Computed values

Within vdW-DF, Ge2Sc2Te5 in Cm, no. 8 is found to have a hole effective mass (harmonic mean over directions) of 0.337 m_0.
Within DFT (r2SCAN), ordered Ga0.5Al0.5Sb in Pmc21, no. 26 is found to have a hole effective mass (harmonic mean over directions) of 0.157 m_0.
Zr2TiGeO8 in Cm, no. 8 (under biaxial strain of -3.6% in the (010) plane, other dimensions fixed) was studied in DFT (LDA) (remark: doubtful), where its hole effective mass (harmonic mean over directions) equals 4.884 m_0.
Within mBJ, TaNbS5 in Cm, no. 8 is found to have a hole effective mass (harmonic mean over directions) of 1.069 m_0.